PtOs₄Hf (F4̄3m)
functional: HSE06 hybrid DFT
calculated band gap: 0.00 eV

Zn₂HgCd₃Se₆ (P3m1), fixed Cd₃HgZn₂S₆ cell
functional: optB88-vdW
calculated band gap: 0.30 eV